Calculated properties

At the r2SCAN+D3(BJ) level, BiSbTe₃ (P2₁/m) shows a calculated E_g of 0.50 eV.